We ran r²SCAN on Pr2Cr3Co14 [R-3m, #166] and found that its field gradient Vzz (Cr) is 4.14 ×10²¹ V/m², its field gradient's asymmetry (Cr) is 0.94, its quadrupole coupling size (Cr) is 15.0 MHz and its highest NQR line (Cr) is 8.54 MHz.

When Sc3Rh3GeAs2 [P-62m, #189] is calculated with r²SCAN, the field gradient Vzz (Ge) is -5.01 ×10²¹ V/m², the field gradient's asymmetry (Ge) is 0.00, the quadrupole coupling size (Ge) is 23.8 MHz, the highest NQR line (Ge) is 3.96 MHz, the field gradient Vzz (As) is -9.44 ×10²¹ V/m² and the field gradient's asymmetry (As) is 0.00.

We ran r²SCAN on Sr2Pd4CuGa3 [P-4m2, #115] and found that its field gradient Vzz (Sr) is -0.72 ×10²¹ V/m², its field gradient's asymmetry (Sr) is 0.12, its quadrupole coupling size (Sr) is 5.28 MHz, its highest NQR line (Sr) is 0.880 MHz, its field gradient Vzz (Cu) is 1.46 ×10²¹ V/m² and its field gradient's asymmetry (Cu) is 0.00.

When CuInSeS [R3m, #160] is calculated with r²SCAN, the field gradient Vzz (Cu) is 4.28 ×10²¹ V/m², the field gradient's asymmetry (Cu) is 0.00, the quadrupole coupling size (Cu) is 22.8 MHz, the highest NQR line (Cu) is 11.4 MHz, the field gradient Vzz (In) is -10.2 ×10²¹ V/m² and the field gradient's asymmetry (In) is 0.00.